## α-cristobalite SiO2(101) with a single-silanol density of 4.9 nm⁻², band of the rock of CH2 bonded to C and N (mixed with the C-C stretch of CH2 bonded to C and N; the 3rd highest in wavenumber of 4 such; one mode per cell) at the reacting site after the step O-H* + SiMe3(NC4H8) → O-SiMe2(NC4H8)* + CH4, cell area 1.6 nm²
PBEsol results
remark: not checked against measurements; the product may have lower forms; rough, from few k-points
per-cell infrared absorption intensity summed over x and y in the surface plane: 21 km/mol